the gas-phase dissociative ionization e⁻ + IrHF3 → IrF3⁺ + H + 2 e⁻ by B2GP-PLYP-D3(BJ)//ωB97X-D3(BJ) (remark: not checked against measurements; includes a large, rough spin-orbit shift; a ground state's spin is unsure) → thermochemical reaction threshold ΔE(0 K) 13.19 eV